Crystal & System & Functional & Remark & Slab HOMO energy vs. vacuum before the reaction step [eV] & Position of the slab's lowest empty level prior to reaction, with the vacuum level set to zero [eV] \\
\hline
a-SiO$_2$ surface at a coverage of 4.1 Si-CH$_3$ nm⁻² & etch step (*O)2Si(CH3)2 + HF(g) + NH3(g) → (*O)2SiF(CH3) + CH4(g) + NH3(g) (HF replacing CH3, with NH3 as the proton's relay), at the silicon atom that originally has 1.64 and 1.65 Å Si-O bonds and 1.84 and 1.85 Å Si-C bonds, losing the 1.84 Å bond, 1.45 nm² per cell & r²SCAN+rVV10 & one patch of a glass that a learned potential made; one site of one small amorphous model & -7.25 & -1.11 \\